RPBE//rev-vdW-DF2 predicts that the reaction Ta(NH)I3* + H* → Ta(NH)I2* + HI* on N-terminated ε-TaN(10-11) (remark: this method puts whole depositions too far uphill; a pose with a barely broken bond is lower) has a reaction energy E_rxn, non-interacting separate adsorbates of 0.74 eV.
r2SCAN+rVV10//rev-vdW-DF2 predicts that the dissociation of adsorbed SiCl2F2 into adsorbed SiCl2F and adsorbed F on the Si-terminated (021) surface of ZrSi2 (c < a < b setting) (remark: not checked against measurements) has a reaction energy E_rxn, non-interacting separate adsorbates of -1.01 eV.